Crystal, Symmetry, Case, Functional, Remark, Result
monoclinic CuF2(11-1) slab, -, "terminated by F over F and 2 Cu, from the bulk band edges", DFT-r2SCAN, -, electron affinity 5.9 eV
trigonal Cu2GeS4Sr, "P3221, trigonal", vacant copper site (Va_Cu), DFT-HSE06, -, transition level above valence band (0/-1) 0.08 eV; transition level below conduction band (0/-1) 2.31 eV
rhombohedral Ba6N6OOs2(01-12) slab, "R-3, rhombohedral", terminated by a half-occupied layer of O over 2 Ba, DFT-r2SCAN, -, tensile surface stress averaged over directions -0.9 N/m
rhombohedral AlPSeZn, "R3m, rhombohedral", "indium substituting for zinc (In_Zn), at the chemical potential limit most favorable to the defect", r2SCAN with HSE06 band edges, -, formation energy with Fermi level at valence band top (charge +1) -1.03 eV; formation energy with Fermi level at valence band top (charge -1) 4.17 eV
orthorhombic AuK2P, "Cmcm, orthorhombic", "oxygen substituting for phosphorus (O_P), at the chemical potential limit most favorable to the defect", r2SCAN+rVV10 with HSE06 band edges, -, formation energy with Fermi level in mid gap 2.37 eV
orthorhombic GaIrS(011) slab, "Pmn21, orthorhombic", "terminated by S over Ir, from the bulk band edges", DFT-r2SCAN, -, electron affinity 4.7 eV
zircon-type O4SiZr, -, "copper diffusing interstitially, q=+2, unpaired electrons: 1", DFT-HSE06, this method missed its lab check, migration barrier (along [0 0 1]) 0.31 eV
Ca2BiPtO6, P21/c, -, DFT-r2SCAN, -, site moments (Bi) 0.08 μB; site moments (Pt) 0.14 μB